Simulation summary

Compound & Symmetry & Theory & Result \\
\hline
YMg2Ru & Cmcm & r²SCAN & Bader partial charge averaged over Y sites 1.43 e; Bader partial charge averaged over Mg sites 1.19 e; Bader partial charge averaged over Ru sites -3.81 e \\
Ta3RuB7 & Cmcm & r²SCAN & Bader partial charge averaged over Ta sites 1.56 e; Bader partial charge averaged over Ru sites -0.10 e; Bader partial charge averaged over B sites -0.65 e \\